DFT results

According to r2SCAN, a Sr dopant on a La site (next to 8 Ge and 4 Pt) in orthorhombic La2PtGe3 [Pmm2] (sublattice concentration 1/8) has a substitution energy of 0.70 eV. According to r2SCAN, a Cl dopant on a F site (site 2 of 3) in triclinic Pd2F5 [P-1] (sublattice concentration 1/20) (remark: doubtful: it includes the strain energy of another functional's geometry) has a substitution energy of 1.28 eV. According to PET-MAD-S 1.6 (machine-learned potential), a Cd dopant on an In site (next to 3 P and 1 Sb) in monoclinic In3Al3P5Sb [Pm] (sublattice concentration 1/6) has a substitution energy of 0.53 eV. According to HSE06, Si substituting for Al (site 1 of 2) in Al2TiO5 [Cmc21] (1 in 12) (remark: doubtful: it includes the strain energy of another functional's geometry) has a substitution energy of 1.90 eV.